Calculated properties

formula & space group & functional & highest spin moment of any atom [Bohr magnetons] \\
\hline
monoclinic Cs$_{2}$P$_{2}$MnSe$_{6}$ & P2$_{1}$/c, No. 14 & PBEsol & 4.338 \\